Within DFT-PBEsol, YNbSi (space group P4/nmm) is found to have an energy of formation of -0.7 eV per atom.
Within DFT (r2SCAN), sodium silver arsenide (NaAgAs) (space group Imm2) is found to have a volume of 20 Å³ per atom.